DFT results

According to r²SCAN, the terbium iridium germanide Tb2Ir2Ge in #15 has a volume of 20.1 Å³ per atom.
According to r²SCANh, the magnesium titanium tin oxide Mg4Ti5SnO16 in #8 has a theoretical band gap of 4.10 eV.